First-principles data

DFT-r2SCAN predicts that a (10-10)-oriented surface of Al3FeZr3Si2 (P-62m) (17.1 Å thin film) has an E_surf of 1.57 J m⁻².
r2SCAN+SOC gives a (110)-oriented surface of Zn5PdPt4 (P4/mmm) (4.0 Å thin film) (remark: doubtful: it includes the strain energy of another functional's geometry) an E_surf of 1.73 J m⁻².
DFT-HSE06 gives a (11-20)-oriented surface of AlB3P2As2 (P3m1) (5.1 Å thin film) (remark: doubtful: it includes the strain energy of another functional's geometry) an E_surf of 0.86 J m⁻².
DFT-r2SCAN predicts that a (100)-oriented surface of NiFe2W (I-4m2) (3.6 Å thin film) has an E_surf of 2.76 J m⁻².
optB88-vdW gives a (11-20)-oriented surface of CuPd2Mg6 (P-3m1) (9.1 Å thin film) (remark: doubtful: it includes the strain energy of another functional's geometry) an E_surf of 0.88 J m⁻².
PET-OMAD-S (machine-learned potential) predicts that a (010)-oriented surface of SnZrCa2S6 (P2_1/c) (3.5 Å thin film) has an E_surf of 0.73 J m⁻².
optPBE-vdW predicts that the (110) surface of Ti3Pt5 (P4/mmm) (11.7 Å film) (remark: doubtful: it includes the strain energy of another functional's geometry) has an E_surf of 1.60 J m⁻².
DFT-HSE06 gives a (110)-oriented surface of Fe4MoHf5 (P4/mmm) (8.8 Å thin film) (remark: doubtful: it includes the strain energy of another functional's geometry) an E_surf of 1.65 J m⁻².
MACE-MPA-0 (machine-learned potential) gives a (110)-oriented surface of Al3NiCo2 (P4/mmm) (8.0 Å thin film) an E_surf of 1.90 J m⁻².
HSE03 predicts that a (110)-oriented surface of Au3Ni (P4/mmm) (8.2 Å thin film) (remark: doubtful: it includes the strain energy of another functional's geometry) has an E_surf of 1.18 J m⁻².
PET-OMat-S (machine-learned potential) gives a (100)-oriented surface of CrCuBaAs2 (I-4m2) (6.1 Å thin film) (remark: doubtful: the cells may differ in a second way, such as a distortion that only some of them made, so their differences needn't come from the stated change) an E_surf of 0.81 J m⁻².
DFT-r2SCAN predicts that a (110)-oriented surface of Ni3Rb2S4 (Fmmm) (10.0 Å thin film) (remark: doubtful: a missing or small moment may come from starting with too little spin, or none) has an E_surf of 0.91 J m⁻².